Pt2MgCa2 (Immm) / DFT-r2SCAN (remark: not checked against measurements) / share of the projected density of states at the Fermi level (Ca s orbitals) 33 % / share of the projected density of states at the Fermi level (Ca p orbitals) 5 % / share of the projected density of states at the Fermi level (Ca d orbitals) 12 % / share of the projected density of states at the Fermi level (Mg s orbitals) 11 % / share of the projected density of states at the Fermi level (Mg p orbitals) 5 % / share of the projected density of states at the Fermi level (Pt s orbitals) 9 %
Al2Pd (Fm-3m) / DFT-r2SCAN (remark: not checked against measurements) / share of the projected density of states at the Fermi level (Pd s orbitals) 2 % / share of the projected density of states at the Fermi level (Pd p orbitals) 4 % / share of the projected density of states at the Fermi level (Pd d orbitals) 15 % / share of the projected density of states at the Fermi level (Al s orbitals) 9 % / share of the projected density of states at the Fermi level (Al p orbitals) 69 % / share of the projected density of states at the Fermi level (Al d orbitals) 1 %
LaPt (Cmcm) / DFT-r2SCAN (remark: not checked against measurements) / share of the projected density of states at the Fermi level (La s orbitals) 13 % / share of the projected density of states at the Fermi level (La p orbitals) 2 % / share of the projected density of states at the Fermi level (La d orbitals) 62 % / share of the projected density of states at the Fermi level (La f orbitals) 6 % / share of the projected density of states at the Fermi level (Pt s orbitals) 3 % / share of the projected density of states at the Fermi level (Pt p orbitals) 6 %
YAu2Si2 (I4/mmm) / DFT-r2SCAN (remark: not checked against measurements) / share of the projected density of states at the Fermi level (Y s orbitals) 2 % / share of the projected density of states at the Fermi level (Y p orbitals) 1 % / share of the projected density of states at the Fermi level (Y d orbitals) 32 % / share of the projected density of states at the Fermi level (Si s orbitals) 4 % / share of the projected density of states at the Fermi level (Si p orbitals) 37 % / share of the projected density of states at the Fermi level (Si d orbitals) 1 %
L12 ZrAl3 / DFT-r2SCAN (remark: not checked against measurements) / share of the projected density of states at the Fermi level (Zr s orbitals) 3 % / share of the projected density of states at the Fermi level (Zr p orbitals) 1 % / share of the projected density of states at the Fermi level (Zr d orbitals) 48 % / share of the projected density of states at the Fermi level (Al s orbitals) 10 % / share of the projected density of states at the Fermi level (Al p orbitals) 33 % / share of the projected density of states at the Fermi level (Al d orbitals) 5 %
hexagonal VSi2 / DFT-r2SCAN (remark: not checked against measurements) / share of the projected density of states at the Fermi level (V p orbitals) 1 % / share of the projected density of states at the Fermi level (V d orbitals) 82 % / share of the projected density of states at the Fermi level (Si s orbitals) 1 % / share of the projected density of states at the Fermi level (Si p orbitals) 13 % / share of the projected density of states at the Fermi level (Si d orbitals) 3 %
SrNi3Ge2 (P63/mmc) / DFT-r2SCAN (remark: not checked against measurements) / share of the projected density of states at the Fermi level (Sr p orbitals) 1 % / share of the projected density of states at the Fermi level (Sr d orbitals) 4 % / share of the projected density of states at the Fermi level (Ni s orbitals) 3 % / share of the projected density of states at the Fermi level (Ni p orbitals) 3 % / share of the projected density of states at the Fermi level (Ni d orbitals) 60 % / share of the projected density of states at the Fermi level (Ge s orbitals) 3 %
Ni2CaGe2 (I4/mmm) / DFT-r2SCAN (remark: not checked against measurements) / share of the projected density of states at the Fermi level (Ca s orbitals) 1 % / share of the projected density of states at the Fermi level (Ca p orbitals) 1 % / share of the projected density of states at the Fermi level (Ca d orbitals) 5 % / share of the projected density of states at the Fermi level (Ni s orbitals) 3 % / share of the projected density of states at the Fermi level (Ni p orbitals) 3 % / share of the projected density of states at the Fermi level (Ni d orbitals) 50 %
Ru3ScC (Pm-3m) / DFT-r2SCAN (remark: not checked against measurements) / share of the projected density of states at the Fermi level (C p orbitals) 2 %
InTi2C MAX phase / DFT-r2SCAN (remark: not checked against measurements) / share of the projected density of states at the Fermi level (Ti s orbitals) 1 % / share of the projected density of states at the Fermi level (Ti p orbitals) 1 % / share of the projected density of states at the Fermi level (Ti d orbitals) 84 % / share of the projected density of states at the Fermi level (In s orbitals) 3 % / share of the projected density of states at the Fermi level (In p orbitals) 9 % / share of the projected density of states at the Fermi level (In d orbitals) 1 %
Li2PdIn (F-43m) / DFT-r2SCAN (remark: not checked against measurements) / share of the projected density of states at the Fermi level (In p orbitals) 58 %
Ru2YSi2 (I4/mmm) / DFT-r2SCAN (remark: not checked against measurements) / share of the projected density of states at the Fermi level (Ru s orbitals) 2 % / share of the projected density of states at the Fermi level (Ru p orbitals) 3 % / share of the projected density of states at the Fermi level (Ru d orbitals) 47 %